Compound  Space group  Functional  Remark  Result
Ba2LaCu2BiO7  Pmm2  MACE-MPA-0 (machine-learned potential)  -  Voigt–Reuss–Hill shear modulus 46.11 GPa; E_VRH 119.0 GPa; ν (Hill average) 0.290; speed of sound (longitudinal, polycrystalline) 4.713 km/s; polycrystalline transverse sound velocity 2.563 km/s; Debye characteristic temperature from elastic data 340.1 K
MoSe₄V  Cmmm  DFT (LDA)  -  net magnetization 0.05 μ_B/atom
ordered PbHf₀.₅Ti₀.₅O₃  P4/mmm  revPBE  -  formation energy -2.33 eV/atom
HfN₂SSe  I4̄m2  DFT-PBEsol  doubtful  length of lattice vector c 11.87 Å; ⟨d⟩ from the Hf site to its 4 NNs 2.064 Å